| compound | symmetry | case | theory | remark | result |
|---|---|---|---|---|---|
| interstitial O in amorphous In-Ga oxide (In:Ga = 3:1) | - | at a site where it rests at charge 0 as a peroxide ion, with O bonded to Ga at 2.04 Å, In at 2.14 Å, and O bonded to In at 2.16 Å, In at 2.32 Å, In at 2.40 Å, Fermi level at the conduction band minimum, against ½O2 | DFT-r2SCAN | a learned potential made the glass; not checked against measurements, and a related check on crystals missed; a single hole may be bound too weakly; one site in one model | defect formation energy, q = -1 0.81 eV |
| β-Si<sub>3</sub>N<sub>4</sub> | #176 | Si<sub>i</sub>, charge +2, atom: Si with 4 N at 2.06 to 2.52 Å and 1 Si at 2.62 Å, part of the defect | r2SCAN ΔSCF | such values missed their lab check; the frozen core may make Si's shifts 10 to 20% too large | Si 2p initial-state CLS vs. defect-free bulk 1.69 eV |
| NH<sub>3</sub>/Ru(0001) with 1.9 acac nm⁻² preadsorbed | - | 1.59 nm² cell, acac: acetylacetonate | rev-vdW-DF2 | - | Bader charge on the adsorbate (net) 0.21 e; adsorption-induced work function shift Δφ -0.19 eV; highest adsorbate normal-mode frequency (harmonic approximation) 3308 cm-1 |
| baddeleyite-type HfO<sub>2</sub> | - | Ti<sub>Hf</sub>, charge +1, spin 1/2, about C1 symmetry, nucleus: O with 1 Ti at 1.88 Å and 2 Hf at 2.16 to 2.21 Å, 2.6 Å from the atom with the most spin | DFT-HSE06 | - | ¹⁷O isotropic hyperfine coupling constant -14.1 MHz; ¹⁷O dipolar hyperfine coupling T (A∥ = a<sub>iso</sub> + 2T) -14.0 MHz; nuclear quadrupole coupling constant of ¹⁷O -2.03 MHz; η 0.79; integrated spin magnetization in the atom's Voronoi volume 0.083 electrons; integrated s spin density inside the atomic PAW sphere 0.002 electrons |
| hydroxylated α-Al<sub>2</sub>O<sub>3</sub>(0001) at 15.3 bridging OH per 100 Å², after replacing 0.7 OH per 100 Å² by Br | - | 1.37 nm² cell | rev-vdW-DF2//r2SCAN+rVV10 | - | change in vacuum level on surface modification, aligned to the potential in the slab interior 0.99 eV |
| amorphous InGaZnO<sub>4</sub> quenched at 270 K/ps | - | In atom (neighbours O at 2.06, 2.15, 2.20, 2.37 and 2.37 Å; nearest metal Ga at 3.30 Å; 4.27 Å from the defect) at an O vacancy (charge +1; the missing O was bonded to 1 In and 2 Zn; nearest metals Zn at 1.9 Å, Zn at 2.0 Å, In at 2.7 Å, Ga at 3.6 Å and Zn at 3.6 Å) | HSE06 on r2SCAN geometries | not checked against measurements; a learned potential made the glass; this method's Ga and In couplings were 30 to 70% too small in two measured radicals; the isotropic part lacks core polarization; this form is never the stable one in HSE06 | isotropic hyperfine constant A<sub>iso</sub> of ¹¹⁵In 58.8 MHz; ¹¹⁵In HFCC (smallest-magnitude principal component) 57.7 MHz; ¹¹⁵In hyperfine coupling tensor principal component (intermediate in magnitude) 57.9 MHz; principal value of A(¹¹⁵In) with the largest magnitude 61.0 MHz |
| Σ31 (7-32)[11-2] symmetric tilt grain boundary in CsCl-type RuAl | - | - | DFT-PBEsol | not checked against measurements | W<sub>sep</sub> (work of separation) 4.07 J/m2 |
| AlH2(acac) adsorbed on Al/Ni-terminated NiAl(110) | - | acac: acetylacetonate | optB88-vdW//rev-vdW-DF2 | the same calculation in rev-vdW-DF2 missed its lab check | energy of adsorption (negative = exothermic) -1.84 eV; energy of formation from Al(s), CH<sub>4</sub>(g), H<sub>2</sub>O(g) and H<sub>2</sub>(g) 2.05 eV |